First-principles data

Formula & Space group & Method & Volume per atom [Å³ per atom] \\
\hline
PtNi$_2$ & Immm, orthorhombic & MACE-MPA-0 (machine-learned potential) & 12.7 \\